Simulation summary

When Cu6InO8 (Fm-3m) is calculated with HSE12, the bulk modulus B is 152 GPa.

We ran PET-MAD-S 1.6 (machine-learned potential) on Zr10ZnCdPb6 (P-31m) and found that its bulk modulus B is 91 GPa.

When Co3NiCu3 (R3m) is calculated with MACE-MPA-0 (machine-learned potential), the bulk modulus B is 170 GPa.

When InGaAl4N2P4 (Cm) is calculated with r²SCAN, the bulk modulus B is 107 GPa.